Calculated properties

With G0W0 with spin-orbit coupling, we obtain for YOBr [P4/nmm] a calculated band-gap energy of 6.61 eV.

With hybrid DFT (HSE06), we obtain for Lu3GaZr2F20 [No. 1] a calculated band-gap energy of 8.44 eV.